Simulation summary

cubic Cs2NaTbCl6 (Fm-3m) by BSE on r2SCAN → Cl K-edge XLD 0.00 Mb, E_CBM − E_peak for the first Cl K-edge XANES peak (BSE) 2.3 eV
LaHCl2 (P63/mmc) by BSE on r2SCAN → Cl K-edge XLD 0.06 Mb, E_CBM − E_peak for the first Cl K-edge XANES peak (BSE) 0.2 eV
B1 KCl by BSE on r2SCAN → Cl K-edge XLD 0.00 Mb, E_CBM − E_peak for the first Cl K-edge XANES peak (BSE) 0.4 eV